Computed values

A knocked-on silicon atom in Si (Fd-3m) (bonded to 4 Si, 144-atom cell at 0 K, kicked about 3° off [-1-1-1], 69° from pointing at a bonded neighbour, on a line that passes 2.0 Å from the Si atom 4.0 Å ahead) was studied in r2SCAN molecular dynamics, where its largest single-atom E_kin excluding the struck atom, following a recoil of 6.91 eV equals 2.2 eV, its largest single-atom E_kin excluding the struck atom, following a recoil of 8.29 eV equals 2.3 eV, its largest single-atom E_kin excluding the struck atom, following a recoil of 9.95 eV equals 4.6 eV, its largest single-atom E_kin excluding the struck atom, following a recoil of 10.9 eV equals 0.2 eV and its largest single-atom E_kin excluding the struck atom, following a recoil of 11.9 eV equals 0.5 eV. Within r2SCAN molecular dynamics, a recoiling Si atom in Si3N4 (β-Si3N4 structure, bonded to 4 N, 182-atom cell at 0 K, kicked along [0.23 0.03 -0.26 1], 60° from pointing at a bonded neighbour, on a line that passes 1.2 Å from the N atom 3.4 Å ahead) is found to have a largest single-atom E_kin excluding the struck atom, following a recoil of 11.9 eV of 2.7 eV, a largest single-atom E_kin excluding the struck atom, following a recoil of 14.3 eV of 2.9 eV, a largest single-atom E_kin excluding the struck atom, following a recoil of 17.2 eV of 3.1 eV, a largest single-atom E_kin excluding the struck atom, following a recoil of 20.6 eV of 3.4 eV, a largest single-atom E_kin excluding the struck atom, following a recoil of 24.8 eV of 4.0 eV and a largest single-atom E_kin excluding the struck atom, following a recoil of 29.7 eV of 4.8 eV. A recoiling Mg atom in MgO (Fm-3m) (bonded to 6 O, 184-atom cell at 0 K, kicked along [-1 -0.15 0.14], 12° from pointing at a bonded neighbour, on a line that passes 0.4 Å from the O atom 2.0 Å ahead) was studied in r2SCAN molecular dynamics, where its largest single-atom E_kin excluding the struck atom, following a recoil of 11.9 eV equals 5.0 eV, its largest single-atom E_kin excluding the struck atom, following a recoil of 17.2 eV equals 8.0 eV, its largest single-atom E_kin excluding the struck atom, following a recoil of 24.8 eV equals 12.4 eV, its largest single-atom E_kin excluding the struck atom, following a recoil of 35.7 eV equals 18.7 eV, its largest single-atom E_kin excluding the struck atom, following a recoil of 42.8 eV equals 23.0 eV and its largest single-atom E_kin excluding the struck atom, following a recoil of 51.4 eV equals 27.7 eV.